compound; space group; case; theory; remark; island aspect ratio (maximum width/minimum width); fraction of the island perimeter made up of steps along [010] [%]; fraction of the island perimeter made up of steps along [011] [%]
Cu; Fm-3m; large two-dimensional adatom island on the (100) face, reconstruction neglected, 2D equilibrium crystal shape at 0 K from ledges along [010] and [011]; LDA on rescaled PBEsol geometries; the same calculation in r2SCAN+rVV10 missed its lab check; 1.37; 4; 96